Simulation summary

Task: estimate the rev-vdW-DF2 result for the band of the antisymmetric Si-H stretch of SiH3 bonded to Ge (4 modes per cell) at the reacting site after the step Si2H6(g) → SiH3* + SiH3* (at the two atoms of one dimer (bare Ge and bare Ge)) on otherwise H-passivated Ge(001)-(2×1) surface (2.6 nm² cell) (remark: the product may have lower forms).
Answer: ⟨d⟩ of the stretching bonds 1.496 angstrom

Q: What does HSE06-D3(BJ)//r2SCAN+rVV10 give for the reaction C2H5* → H* + C2H4(g) (β-hydride elimination; the group's β H atom goes to a surface As atom that is bonded to its site) at a threefold atom at the trench's edge and the dimer atom that it bears (Ga-C2H5 and bare As) on β2(2×4) GaAs (001) slab with an otherwise bare surface (2.55 nm² cell) (remark: not checked against measurements)?
A: The forward reaction barrier, E_a,fwd is 1.54 eV, the reverse barrier height with respect to the products in their adsorbed state is 0.44 eV and the effective energy barrier including the desorption step (largest climb from any state to any later state) is 1.72 eV.

Q: What does binary-encounter-Bethe (BEB) theory on Hartree-Fock orbitals with an ωB97M-V threshold give for gaseous InMe(OH)2 (name: dihydroxo(methyl)indium) (remark: not checked against measurements)?
A: The maximum total electron-impact ionization cross section is 10.2 Å² and the E(σ_max) for electron-impact ionization is 88 eV.

Q: What does rev-vdW-DF2 give for the SiBr2Cl adsorbate on a Mo/Si-terminated (110) slab of tetragonal MoSi2?
A: The q_Bader(ads) is -0.60 e, the work function change upon adsorption at one adsorbate per 1.25 nm² is 0.47 eV and the largest harmonic frequency of the adsorbed species is 510 cm-1.